DFT results

NiFe in C2/m by PBEsol → near-Fermi-level density of states (DOS, window half-width ≈ 0.2 eV) 0.933 states/eV per atom, average electron speed at the Fermi level 2.651 10⁵ m/s, spin polarization P close to the Fermi level -55.30 %, largest single-site spin moment (m<sub>max</sub>) 2.506 μB [experiment: Fe0.5Ni0.5 (alloy, Fm-3m): ordered moment = 2.54 μB (single crystal, for Fe, 300 K, disordered, neutron scattering)]
TaIrSi<sub>2</sub> in Pmc2<sub>1</sub> by PBEsol → near-Fermi-level density of states (DOS, window half-width ≈ 0.2 eV) 0.321 states/eV per atom
WNbCSi in R3m by optB88-vdW → near-Fermi-level density of states (DOS, window half-width ≈ 0.2 eV) 0.777 states/eV per atom, average electron speed at the Fermi level 3.841 10⁵ m/s
AuCuSn<sub>2</sub> in P-3m1, -3.6% strain applied along the [0001] axis by PBEsol → near-Fermi-level density of states (DOS, window half-width ≈ 0.2 eV) 0.315 states/eV per atom, average electron speed at the Fermi level 11.48 10⁵ m/s, stress along the uniaxial loading direction (positive for tension) -6.356 GPa
TaV<sub>3</sub>N<sub>4</sub> in R-3m, pressure: 1.5 GPa by r²SCAN → near-Fermi-level density of states (DOS, window half-width ≈ 0.2 eV) 0.754 states/eV per atom
orthorhombic NiGe in Pnma, -2.4% biaxial strain in the (100) plane, other dimensions held by PBE → near-Fermi-level density of states (DOS, window half-width ≈ 0.2 eV) 0.278 states/eV per atom
La<sub>2</sub>Co<sub>2</sub>O<sub>3</sub>Se<sub>2</sub> in I4/mmm, AFM, alternating (101) planes by PBEsol (remark: doubtful) → near-Fermi-level density of states (DOS, window half-width ≈ 0.2 eV) 0.630 states/eV per atom, E − E(FM start) -84.10 meV per Co atom
rammelsbergite (NiAs2) in Pnnm, +0.8% biaxial strain in the (001) plane by WC → near-Fermi-level density of states (DOS, window half-width ≈ 0.2 eV) 0.411 states/eV per atom, strain energy 1.179 meV per atom, average in-plane normal stress (+ tensile, − compressive) 1.339 GPa
HfZrTiN3 in Imm2, +0.8% biaxial strain in the (001) plane by PBE → near-Fermi-level density of states (DOS, window half-width ≈ 0.2 eV) 0.402 states/eV per atom, strain energy 2.132 meV per atom, average in-plane normal stress (+ tensile, − compressive) 3.974 GPa
LaNbC2 in P4/mmm, on the lattice of ScNbC2 by PBEsol → near-Fermi-level density of states (DOS, window half-width ≈ 0.2 eV) 0.279 states/eV per atom, average electron speed at the Fermi level 5.388 10⁵ m/s
Zn<sub>3</sub>Sb<sub>2</sub> in Pn-3m by AM05 (remark: doubtful) → near-Fermi-level density of states (DOS, window half-width ≈ 0.2 eV) 0.298 states/eV per atom
Sr<sub>2</sub>TiRuO<sub>6</sub> in I4/m, +2.4% biaxial strain parallel to (001), zero out-of-plane strain by PBE → near-Fermi-level density of states (DOS, window half-width ≈ 0.2 eV) 0.253 states/eV per atom, spin polarization P close to the Fermi level -83.71 %, largest single-site spin moment (m<sub>max</sub>) 1.378 μB, strain energy 15.26 meV per atom, average in-plane normal stress (+ tensile, − compressive) 8.221 GPa